DFT results

Calculations on the initial uptake of (cyclopentadienyl)tris(dimethylamido)hafnium after the inhibitor hexafluoroacetylacetone (enol) (100 Pa; a full layer wherever it stays) on bare W(110) versus amorphous SiO2 with 4.1 OH per nm² (precursor at 10 Pa) with transition-state theory on r2SCAN+rVV10 (no better than guessing on published processes) (remark: this method missed its lab check on sticking probabilities; first steps on ideal surfaces, not a film's selectivity; one patch of a glass that a learned potential made; the slab has a lower form; this approach missed its lab check on selectivity; uptake on W(110) is rough) yield a decadic logarithm of the uptake rate ratio r(W(110))/r(SiO2) at 150 °C of -3.1, a decadic logarithm of the uptake rate ratio r(W(110))/r(SiO2) at 250 °C of -4.6 and a decadic logarithm of the uptake rate ratio r(W(110))/r(SiO2) at 350 °C of -5.6.